DFT results

CaNiPt3O8 (space group No. 166), neutral Ni-on-Pt antisite defect (Ni_Pt), 26-atom supercell, referenced to the pure elements by DFT (PBEsol) -> formation energy E_f -0.50 eV
WPd12 (space group Im-3), neutral W-on-Pd antisite, 26-atom cell, W-rich by hybrid DFT (HSE06) (remark: doubtful: it includes the strain energy of another functional's geometry) -> formation energy E_f 0.15 eV
In4Ga4As3Sb5 (space group P1), neutral Ga vacancy (site 3 of 4), 32-atom cell, from the pure elements by DFT (PBEsol) (remark: doubtful) -> formation energy E_f 2.00 eV
Mg4CuGa (space group No. 15), neutral Ga-on-Mg antisite defect (Ga_Mg) (12-fold site), 24-atom supercell, referenced to the pure elements by DFT-LDA (remark: doubtful: it includes the strain energy of another functional's geometry) -> formation energy E_f -0.09 eV
Ge3Si11 (space group No. 8), neutral vacant Si site (Va_Si) (site 3 of 11), 28-atom host supercell, Si-rich regime by vdW-DF3-opt1 (remark: doubtful: it includes the strain energy of another functional's geometry) -> formation energy E_f 2.86 eV
ordered Ga2Se1.5Te1.5 (space group No. 8), neutral vacant Se site (Va_Se) (site 2 of 3), 30-atom supercell, referenced to the pure elements by DFT (r2SCAN) -> formation energy E_f 2.42 eV
Li2H4O2BrI (space group No. 25), neutral I-on-Br antisite defect (I_Br), 40-atom supercell, referenced to the pure elements by DFT (r2SCAN) -> formation energy E_f 0.62 eV
ordered In1.5Al1.5NAs2 (space group No. 156), neutral vacant In site (Va_In) (next to 3 N), 36-atom supercell, referenced to the pure elements by PET-OMAD-S (machine-learned potential) -> formation energy E_f 3.81 eV
Sr2Pd2Zn3 (space group No. 12), neutral vacant Zn site (Va_Zn) (4-fold site), 28-atom supercell, referenced to the pure elements by hybrid DFT (HSE06) (remark: doubtful: it includes the strain energy of another functional's geometry) -> formation energy E_f 1.45 eV
ordered Hg0.5Zn0.5Se (space group No. 1), neutral vacant Zn site (Va_Zn) (site 1 of 2), 32-atom supercell, referenced to the pure elements by hybrid DFT (HSE06) (remark: doubtful: it includes the strain energy of another functional's geometry) -> formation energy E_f 3.95 eV
TeSe2 (space group No. 5), neutral vacant Se site (Va_Se), 24-atom host supercell, Te-rich regime by rVV10 -> formation energy E_f 1.06 eV
Ca2BiTaO6 (space group No. 148), neutral vacant O site (Va_O), 30-atom supercell, referenced to the pure elements by DFT (PBEsol) (remark: doubtful: the cells may differ in a second way, such as a distortion that only some of them made, so their differences needn't come from the stated change) -> formation energy E_f 4.27 eV
W4STe7 (space group Pm), neutral S-on-Te antisite (site 5 of 7), 24-atom cell, from the pure elements by hybrid DFT (HSE06) (remark: doubtful: it includes the strain energy of another functional's geometry) -> formation energy E_f -1.02 eV
LiAl5O8 (space group No. 212), neutral O self-interstitial (O_i), 56-atom supercell, referenced to the pure elements by MACE-MPA-0 (machine-learned potential) -> formation energy E_f 2.64 eV
ordered Sn0.25Ge0.75 (space group No. 122), neutral vacant Ge site (Va_Ge) (next to 2 Ge and 2 Sn), 32-atom host supercell, Ge-rich regime by PET-OMat-S (machine-learned potential) -> formation energy E_f 1.78 eV
Pb3SnS4 (space group No. 166), neutral vacant Sn site (Va_Sn), 32-atom supercell, referenced to the pure elements by DFT (r2SCAN) -> formation energy E_f 1.50 eV